Calculated properties

## AgNiO2 (space group C2/c), (001) surface, 7.4 Å film
HSE06 results
total magnetic moment per atom: 0.25 μB/atom

## BCo6Sn2(111) (space group Fm-3m), film thickness 8.6 Å
r²SCAN+rVV10 results
remark: doubtful
total magnetic moment per atom: 0.82 μB/atom